## Pb₂SnSeTe₂(101̄0) surface in P3̄m1, 15.4 Å thick layer
GGA-PBEsol results
calculated min. direct gap: 0.423 eV

## Sr₄InBi intermetallic in P4mm
r2SCAN meta-GGA results
average volume per atom: 41.1 Å3/atom

## chalcopyrite CuInSe2 in I-42d, (110) surface, 8.2 Å film
GGA-PBEsol results
surface energy γ: 0.41 J m-2

## Ni₂Ti₂GeSi in Pmn2₁
DFT-LDA results
a-axis length: 3.634 angstrom
cell length b: 6.096 angstrom
cell length c: 6.952 angstrom
theoretical density: 6.767 g/cc
mean nearest-neighbor separation: 2.376 angstrom
smallest interatomic separation: 2.277 angstrom

## potassium tantalum niobium oxide K₂TaNbO₆ in Fm3̄m, neutral K vacancy, supercell size: 30 atoms, reference: pure elements
GGA-PBEsol results
energy of formation: 4.47 eV

## BiSb3Se2Te2S2 in Cm
PBE+D3(BJ) results
remark: doubtful: the gap is so narrow that the bands may be inverted
hole effective mass (harmonic mean over directions): 0.205 m_e

## Al₃Zn intermetallic in P6₃/mmc
SevenNet-0 (machine-learned potential) results
c44: 11.55 GPa
highest Γ-point phonon frequency of the simulation cell: 245.8 cm⁻¹
enthalpy of mixing ΔH_mix with respect to pure P63/mmc aluminum and P63/mmc zinc: 18.31 meV atom⁻¹
ν (Hill average): 0.399
polycrystalline P-wave velocity: 4.725 km s⁻¹
isotropic aggregate VS: 1.934 km s⁻¹

## lead(II) bromide (PbBr₂) in Cmce, two-dimensional (2D) nanosheet, layer count 3
DFT-LDA results
IP: 7.02 eV

## hafnia (HfO₂) in P4₂/nmc
r2SCAN meta-GGA results
remark: doubtful: it includes the strain energy of another functional's geometry
E_f: -3.88 eV/atom
experiment: HfO2 (phase not stated): formation enthalpy -1113 kJ/mol (298 K)

## MoReS4 in C2/m
optB88-vdW results
average volume per atom: 18.3 Å3/atom

## W₃Ni intermetallic in Pm3̄m, (111)-oriented surface, 11.2 Å thick layer
optB88-vdW results
remark: doubtful: it includes the strain energy of another functional's geometry
surface energy γ: 2.92 J m-2

## ScTaFe2 in Fm-3m, (110) surface, 4.3 Å film
GGA-PBEsol results
remark: doubtful
mean nearest-neighbor separation: 2.437 angstrom
distance between the top and bottom atomic planes of the slab: 2.813 angstrom
smallest interatomic separation: 2.383 angstrom

## Al₂In₂P₃As in Cmm2
r2SCAN meta-GGA results
average volume per atom: 23.6 Å3/atom

## aluminum diboride (AlB₂) in P6/mmm
GGA-PBEsol results
a-axis length: 3.001 angstrom
cell length c: 3.257 angstrom
theoretical density: 3.177 g/cc
mean nearest-neighbor separation: 1.948 angstrom
smallest interatomic separation: 1.733 angstrom
experiment: a = 3.009, c = 3.262 Å (AlB2 type), density 3.17 g/cm³ (theoretical density)

## scandium indium yttrium nitride Sc₃In₃Y₂N₈ in Pm
GGA-PBEsol results
electron effective mass: 0.26 m_e

## lanthanum titanium trioxide (LaTiO₃) in I4/mcm
GGA-PBE results
near-Fermi-level density of states (DOS, window half-width ≈ 0.4 eV): 0.478 states/eV per atom